1. TS2 for cleavage of the Sn–O bond of the SnO$_2$ model cluster Sn(OH)$_3$-OSn(OH)$_3$ by HF in water, 2 further explicit waters, etchant at 1 mol/L, a path on which the metal first binds the new group; at this point: Sn-O breaks: ωB97M-V/SMD//B3LYP-D4 Sn-O Wiberg bond order (bond to the leaving group) 0.04, intrinsic atomic orbital charge on the central Sn 2.03 e, intrinsic atomic orbital charge on the leaving O -0.91 e
2. an O vacancy near the interface of Al2O3 on Al0.25Ga0.75N(0001), 2.7 Å into the amorphous Al2O3 from interface 1, the Ga face, (0001), of Al0.25Ga0.75N against Al2O3, at a site bonded to 4 Al, Fermi level at the VBM of Al0.25Ga0.75N, against O2 molecules: HISS (remark: one site in one model; not converged with the cell's size; a lower structure may be missing; not checked against measurements) formation energy (charge +2) -1.84 eV
3. 4H-SiC, C self-interstitial (C$_{\mathrm{i}}$), net spin 1 μB at charge +1 and 2 μB at charge 0: HISS (remark: the spin is unsure; such values missed their lab check) vertical emission energy if radiative (electron capture at charge +1) 1.41 eV, vertical photoionization energy (electron release from charge 0) 2.44 eV, vertical emission energy if radiative (hole capture at charge 0) 1.24 eV, vertical photoionization energy (hole release from charge +1) 2.27 eV
4. vacancy-compensated antipolar Pbca-HfO$_2$ (6.25 cation% Gd, 3.12 cation% Ti, 1.56% of O sites vacant), stress-free, one quasi-random Hf29Gd2TiO63 cell: DFT-PBEsol (remark: not checked against measurements) shortest edge of the pseudocubic cell 5.024 Å, middle edge of the pseudocubic cell 5.054 Å, longest edge of the pseudocubic cell 5.231 Å
5. the reaction Al(CH3CH(CH3)O)(N(CH3)2)* → Al(CH3CH(CH3)O)* + N(CH3)2* on Al-terminated Al3Ti(110): rev-vdW-DF2 (remark: this method puts whole depositions too far uphill) reaction energy (each species adsorbed separately) 0.58 eV
6. amorphous SiO$_2$ surface with an OH density of 4.1 nm⁻², reaction O-H* + Ru(PhEt)(Et-chd) → O-Ru(PhEt)(Et-chd·H)* (Ru(PhEt)(Et-chd) = (1-ethyl-1,4-cyclohexadiene)(ethylbenzene)ruthenium) at a full inhibitor layer of trimethoxy(propyl)silane (bound by Si(nPr)(OMe)3 + H* → SiC5H13O2* + CH4O; 2.8 per nm²), 1.45 nm² cell, gas at 10 Pa: transition-state theory on optB88-vdW//r2SCAN+rVV10 (remark: not checked against measurements; a structure isn't fully relaxed; crowded by its periodic images; from a constrained structure, not a true saddle; one patch of a glass that a learned potential made; the slab has a lower form; with estimated vibrations) log10 of the rate constant of the reaction from the adsorbed state in s⁻¹ (250 °C) -47.9
7. amorphous InGaZnO$_4$ surface with an OH density of 6.9 nm⁻², reaction O-H* + Hf(NMe2)4 → O-Hf(NMe2)3* + HNMe2 (Hf(NMe2)4 = tetrakis(dimethylamido)hafnium) at a full inhibitor layer of aniline (bound by aniline + OH* → C6H6N* + H2O; 4.3 per nm²), 1.16 nm² cell, gas at 10 Pa: transition-state theory on r2SCAN+rVV10 (remark: not checked against measurements; a higher saddle may lie on the way; may be too low, as electrons probably enter the slab's coarsely sampled conduction band; one patch of a glass that a learned potential made; the slab has a lower form; with estimated vibrations) log10 of the prefactor of the reaction from the adsorbed state in s⁻¹ (250 °C) 9.6, log10 of the rate constant of the reaction from the adsorbed state in s⁻¹ (250 °C) -26.9
8. Si [Fd-3m], Si recoil, bonded to 4 Si, 144-atom cell at 0 K, kicked about 3° off [221], 19° from pointing at a bonded neighbour, on a line that passes 0.8 Å from the Si atom 2.2 Å ahead, one trajectory after a recoil of 15.7 eV: RPBE on r2SCAN geometries (remark: not checked against measurements) potential energy over the perfect crystal's (at the trajectory's highest frame) 12.31 eV
9. tetragonal HfO$_2$, S dopant on an O site (SO): DFT-r2SCAN (remark: this charge state isn't settled) distance from the S atom to its nearest neighbour, O (charge +4) 1.60 Å, displacement of the S atom from the lattice site (charge +4) 1.19 Å, distance from the S atom to its nearest neighbour, O (charge +2) 1.68 Å, displacement of the S atom from the lattice site (charge +2) 0.13 Å, distance from the S atom to its nearest neighbour, Hf (charge 0) 2.40 Å, displacement of the S atom from the lattice site (charge 0) 0.28 Å
10. Ru(0001) slab with an ordered (2×2) overlayer of O adatoms in threefold hcp positions (¼ monolayer), Cl atom (in Cl2Si; bonded to Si) of reacted SiCl4 (split into Cl2Si (on O and Ru) and 2 × Cl (on Ru)), coverage 0.99 per nm²: r2SCAN ΔSCF on r2SCAN+rVV10 geometries (remark: its lab check passed, but had no case like this; other products may be lower) core-level Cl 2p3/2 binding energy (from the Fermi level, calibrated to one measured line) 198.93 eV
11. amorphous gallium zinc oxide with an atomic Ga:Zn ratio of 1:1, O atom (neighbours Ga at 1.83 Å (which has 4 O), Zn at 2.00 Å (4 O), Zn at 2.04 Å (4 O), Ga at 2.21 Å (4 O); 3.37 Å from the defect) at an O vacancy (charge +1; the missing O was bonded to 2 Ga and 1 Zn; nearest metals Ga at 1.8 Å, Zn at 2.0 Å, Ga at 2.7 Å, Ga at 3.5 Å and Ga at 3.6 Å): HSE06 on r2SCAN geometries (remark: a learned potential made the glass; this form is never the stable one in HSE06) net s spin on the atom (in its PAW sphere) 0.005 electrons, net p spin on the atom (in its PAW sphere) 0.037 electrons
12. Y3Pd2Si3 [Cmcm], r2SCAN structure, axes a < b < c: r2SCAN + Boltzmann transport with a constant mean free path (remark: not checked against measurements) transverse orbital magnetoresistance Δρ/ρ (averaged over three axes, with field times mean free path at 100 T nm) 1.5 %, transverse orbital magnetoresistance Δρ/ρ (averaged over three axes, with field times mean free path at 1000 T nm) 34 %, longitudinal orbital magnetoresistance Δρ/ρ (averaged over three axes, with field times mean free path at 100 T nm) 0.61 %, longitudinal orbital magnetoresistance Δρ/ρ (averaged over three axes, with field times mean free path at 1000 T nm) 11 %